## CaSr2BaSe4 (space group No. 65), -0.75% equibiaxial strain in (010)
r2SCAN results
lowest zone-centre optic mode frequency (negative when imaginary): 65.00 cm^-1
relative permittivity εr (electronic contribution, averaged over directions): 4.873
direction-averaged n(0): 2.208